LaYSbP (R3m); HISS; calculated E_gap 0.00 eV
Si5CSn4 (R3m); r2SCAN; ΔH_f 0.38 eV atom⁻¹
SrTiIrAl (F-43m); PET-OMat-S (machine-learned potential) (remark: without LO-TO splitting); highest-frequency Γ mode without LO–TO splitting 267 1/cm
Fe4PtPdNi2 (Cmmm); LDA; ΔH_f -0.04 eV atom⁻¹
La2CoIn8 (P4/mmm); r2SCAN; C33 111.8 GPa; C44 33.87 GPa; Hill-averaged Poisson ratio 0.260; polycrystalline longitudinal sound velocity 3.811 km s⁻¹; polycrystalline shear wave velocity 2.172 km s⁻¹; Debye temperature derived from elastic moduli 246.6 K
BaFeMnP2 (I-4m2); optB88-vdW; net spin moment 0.20 μB/atom
lutetium iodide (P6_3/m); rev-vdW-DF2; cell volume per atom 41.4 Å³/atom
C4H20Cl6Ir2O6 (P-1); HSE06+D3; calculated E_gap 3.73 eV
Nb4Mo (I4/m); optB88-vdW; calculated E_gap 0.00 eV
TiRu5Al4 (P4/mmm), external pressure of 5 GPa; MS-PBEl; cell volume per atom 13.3 Å³/atom
MnFe5GeGa (Amm2); LDA; DOS within ~0.2 eV of E_F 1.072 states/eV per atom; spin polarization near E_F -1.23 %; largest local magnetic moment (spin contribution) 1.894 Bohr magnetons
Cr6FeNi5 (Immm); r2SCAN (remark: doubtful: it includes the strain energy of another functional's geometry); ΔH_f 0.26 eV atom⁻¹